Simulation summary

compound, theory, remark, result
BN(C(CH3)(NCH3))(CH3) adsorbed on Co(0001), optB88-vdW//rev-vdW-DF2, the same calculation in rev-vdW-DF2 missed its lab check, "formation energy referenced to gas-phase BH3, NH3, CH4 and H2 1.53 eV"
"SiClCH2CHCH2/δ-Ni2Si(100) (Ni-terminated, axes b < a < c)", rev-vdW-DF2, this method missed its lab check, "formation energy referenced to gas-phase CH4, SiH4, HCl and H2 0.06 eV"